## PdNa<sub>2</sub>H<sub>2</sub> in I4/mmm, tetragonal, r2SCAN-optimized geometry
r²SCAN with spin–orbit coupling results
product ρλ of resistivity and mean free path (constant mean free path, along a): 56.5 ×10⁻¹⁶ Ω m²
product ρλ of resistivity and mean free path (constant mean free path, along c): 655 ×10⁻¹⁶ Ω m²
product ρλ of resistivity and mean free path (constant mean free path, from the conductivity's mean over directions): 81.2 ×10⁻¹⁶ Ω m²

## Ca2Pd3Ge in R-3m
RPBE results
remark: not checked against measurements
product ρλ of resistivity and mean free path (constant mean free path, along a): 27.7 ×10⁻¹⁶ Ω m²
product ρλ of resistivity and mean free path (constant mean free path, along c): 13.8 ×10⁻¹⁶ Ω m²
product ρλ of resistivity and mean free path (constant mean free path, averaged over directions): 20.8 ×10⁻¹⁶ Ω m²